Computed values

Formula; Case; Theory; Change in activation energy on including ZPE, with the adsorbed state as the initial state [eV]; Zero-point vibrational energy (ZPVE) correction to the TS energy, relative to the separated reactants [eV]; Change in zero-point energy on adsorption, before reaction [eV]; Change in the product's energy relative to the separated reactants on including ZPE [eV]
Si(111) surface with all other surface sites capped by H; reaction NH3(g) → NH2* + H* (dissociative adsorption) at two neighbouring top atoms (bare Si and bare Si), 1.15 nm² cell; r2SCAN+rVV10; -0.18; -0.05; 0.14; -0.02